First-principles data

| crystal | symmetry | theory | result |
|---|---|---|---|
| CuMnZrS4 | Imma | r2SCAN | minimum copper–sulfur bond distance d_min 2.28 Å; minimum manganese–sulfur bond distance d_min 2.49 Å; minimum zirconium–sulfur bond distance d_min 2.55 Å |
| BaAuAl₃ | Cmcm | r2SCAN | minimum gold–aluminum bond distance d_min 2.66 Å; minimum barium–aluminum bond distance d_min 3.39 Å |
| Ni2Pt6B | Fm-3m | r2SCAN | minimum platinum–boron bond distance d_min 2.06 Å; minimum nickel–platinum bond distance d_min 2.82 Å |
| Ti₃TaO₈ | P1 | r²SCAN+U | minimum titanium–oxygen bond distance d_min 1.87 Å; minimum tantalum–oxygen bond distance d_min 1.90 Å |
| CaAcPuO₆ | P3̄1c | r2SCAN | minimum plutonium–oxygen bond distance d_min 2.00 Å; minimum calcium–oxygen bond distance d_min 2.32 Å; minimum actinium–oxygen bond distance d_min 2.54 Å |
| calcium gallogermanate | C2 | r2SCAN | minimum germanium–oxygen bond distance d_min 1.71 Å; minimum gallium–oxygen bond distance d_min 1.83 Å; minimum calcium–oxygen bond distance d_min 2.32 Å |
| Pt₂HfSi | Cmcm | r2SCAN | minimum platinum–silicon bond distance d_min 2.43 Å; minimum hafnium–silicon bond distance d_min 2.73 Å |
| UV2Al20 | Fd-3m | r2SCAN | minimum vanadium–aluminum bond distance d_min 2.55 Å; Al–Al nearest-neighbor distance 2.67 Å; minimum uranium–aluminum bond distance d_min 3.11 Å |
| Pd₂AgGa₈ | C2/m | r2SCAN | minimum palladium–gallium bond distance d_min 2.51 Å; minimum silver–gallium bond distance d_min 2.60 Å |
| BaMn₂Ru₄O₁₁ | C2/c | r²SCAN+U | minimum manganese–oxygen bond distance d_min 1.94 Å; minimum ruthenium–oxygen bond distance d_min 1.96 Å; minimum barium–oxygen bond distance d_min 2.83 Å |
| La₄SbP₂Se | P2/m | r²SCAN+rVV10 | minimum lanthanum–phosphorus bond distance d_min 3.00 Å; minimum lanthanum–selenium bond distance d_min 3.15 Å; minimum lanthanum–antimony bond distance d_min 3.18 Å |
| NaTlGeO₄ | Pnma | r2SCAN | minimum germanium–oxygen bond distance d_min 1.73 Å; minimum thallium–oxygen bond distance d_min 2.17 Å; minimum sodium–oxygen bond distance d_min 2.33 Å |
| Ti₆InSn | Amm2 | r2SCAN | Ti–Ti nearest-neighbor distance 2.79 Å; minimum titanium–indium bond distance d_min 2.89 Å; minimum titanium–tin bond distance d_min 2.90 Å |
| K₃MnBr₅ | I4/mcm | r²SCAN+U+rVV10 | minimum manganese–bromine bond distance d_min 2.49 Å; minimum potassium–bromine bond distance d_min 3.20 Å |
| Na₃In₂RhO₆ | C2/m | r2SCAN | minimum rhodium–oxygen bond distance d_min 2.09 Å; minimum indium–oxygen bond distance d_min 2.19 Å; minimum sodium–oxygen bond distance d_min 2.36 Å |
| Sc₂MnCo₅B₂ | P4/mbm | r2SCAN | minimum cobalt–boron bond distance d_min 2.06 Å; minimum manganese–cobalt bond distance d_min 2.51 Å; minimum scandium–boron bond distance d_min 2.51 Å |
| Zn₂CrTa₂O₈ | C2/c | r²SCAN+U | minimum tantalum–oxygen bond distance d_min 1.85 Å; minimum zinc–oxygen bond distance d_min 1.95 Å; minimum chromium–oxygen bond distance d_min 2.02 Å |
| BaLa₂CuS₄ | Cmcm | r²SCAN+rVV10 | minimum copper–sulfur bond distance d_min 2.34 Å; minimum lanthanum–sulfur bond distance d_min 2.85 Å; minimum barium–sulfur bond distance d_min 3.19 Å |
| Sn₁₅Os₃O₁₄ | Cm | r2SCAN | minimum tin–oxygen bond distance d_min 2.03 Å; minimum tin–osmium bond distance d_min 2.54 Å |
| NiRhPt | I4mm | r2SCAN | minimum nickel–rhodium bond distance d_min 2.56 Å; minimum nickel–platinum bond distance d_min 2.64 Å |
| Ti₅P₃ | Pnma | r2SCAN | minimum titanium–phosphorus bond distance d_min 2.37 Å |
| La₂CoZnSb | P4/mmm | r²SCAN+rVV10 | minimum cobalt–zinc bond distance d_min 2.32 Å; minimum lanthanum–cobalt bond distance d_min 2.59 Å; minimum lanthanum–antimony bond distance d_min 3.48 Å |
| NdPaO₄ | R3̄m | r2SCAN | minimum protactinium–oxygen bond distance d_min 2.17 Å; minimum neodymium–oxygen bond distance d_min 2.45 Å |
| Cs₂HfCl₅F | I4mm | r²SCAN+rVV10 | minimum hafnium–fluorine bond distance d_min 1.95 Å; minimum hafnium–chlorine bond distance d_min 2.46 Å; minimum cesium–chlorine bond distance d_min 3.60 Å |
| SrRuSb₂ | P4/nmm | r²SCAN+rVV10 | minimum ruthenium–antimony bond distance d_min 2.59 Å; Sb–Sb nearest-neighbor distance 3.10 Å; minimum strontium–antimony bond distance d_min 3.39 Å |
| Na₂LiIBr₆ | P1 | r²SCAN+rVV10 | minimum lithium–bromine bond distance d_min 2.48 Å; minimum iodine–bromine bond distance d_min 2.64 Å; minimum sodium–bromine bond distance d_min 2.76 Å |
| MnGa | I4/mmm | r2SCAN | Ga–Ga nearest-neighbor distance 2.49 Å; Mn–Mn nearest-neighbor distance 2.67 Å |
| V5RhIr4 | P4/mmm | r2SCAN | minimum vanadium–iridium bond distance d_min 2.63 Å; minimum vanadium–rhodium bond distance d_min 2.66 Å |
| FrAg₅Cl₆ | C2/m | r²SCAN+rVV10 | minimum silver–chlorine bond distance d_min 2.47 Å; minimum francium–chlorine bond distance d_min 3.37 Å |
| BaCuMnTe3 | Cmcm | r²SCAN+rVV10 | minimum copper–tellurium bond distance d_min 2.59 Å; minimum manganese–tellurium bond distance d_min 2.86 Å; minimum barium–tellurium bond distance d_min 3.51 Å |
| Nb₇V | I4/mmm | r2SCAN | Nb–Nb nearest-neighbor distance 2.83 Å; minimum niobium–vanadium bond distance d_min 2.83 Å |
| Ru₂Rh₄Pt₃ | C2/m | r2SCAN | Ru–Ru nearest-neighbor distance 2.60 Å; minimum ruthenium–rhodium bond distance d_min 2.64 Å; minimum ruthenium–platinum bond distance d_min 2.65 Å; minimum rhodium–platinum bond distance d_min 2.68 Å |